Calculated properties

Crystal & System & Theory & Remark & ε∞ (E ⊥ c) & ion-clamped dielectric constant parallel to c \\
\hline
(Sr, Ge)-codoped w-AlN with Sr on 12.5% and Ge on 12.5% of cation sites & cell and ions relaxed to zero stress, single Al$_{36}$Sr$_6$Ge$_6$N$_{48}$ SQS cell & HSE06 & the same calculation in r2SCAN+rVV10 missed its lab check & 4.56 & 4.64 \\
(Ca, Hf)-codoped w-GaN with Ca on 12.5% and Hf on 12.5% of cation sites & cell and ions relaxed to zero stress, single Ga$_{36}$Ca$_6$Hf$_6$N$_{48}$ SQS cell & PBEsol & the same calculation in r2SCAN+rVV10 missed its lab check & 6.25 & 6.47 \\